r2SCAN+rVV10 gives C₁₆H₁₄N₂O₅ (P1̄, No. 2) an electron density of states mass of 6.0 m_e, an effective density of conduction states at 300 K of 3.7e+20 per cm³, a distance to the next conduction band of 0.10 eV, a hole mass of 2.0 m_e, a hole density of states mass of 4.3 m_e and an effective density of valence states at 300 K of 2.3e+20 per cm³.

r2SCAN+U+rVV10 shifted to the HSE06 gap gives MnSO₄·4H₂O (P2₁/c, No. 14) a refractive index at long wavelengths of 1.54, an electronic permittivity of 2.38, a refractive index at 589 nm of 1.55, a birefringence at long wavelengths of 0.014, a birefringence at 589 nm of 0.014 and a Abbe number of 79. In the lab, MnSO4·4H2O (P21/c) shows a refractive index of 1.508 (monoclinic, single value listed).

r2SCAN+rVV10 predicts that Pd1 Te4 Zr2 (C2/m, No. 12) has a mean Bader charge (Pd) of -0.13 e, a mean Bader charge (Zr) of 1.67 e and a mean Bader charge (Te) of -0.80 e.

r2SCAN predicts that V8W3Al (R3m) has a calculated band gap of 0.00 eV.